First-principles data

Crystal  Theory  Remark  Result
amorphous Ge35As25S40  a learned potential  -  mass density ρm 3.718 g/cm^3; number density 39.30 atoms/nm³; mean coordination number ⟨r⟩ 2.931
a-(ZnO)0.55(GeO2)0.25(WO3)0.2  r2SCAN+rVV10  a learned potential made the glass  material density 5.559 g/cm^3; modulus of elasticity 64.6 GPa; average cation CN 4.48; bond length averaged over all bonds 1.900 Å; formation energy relative to the pure elements -1.84 eV atom⁻¹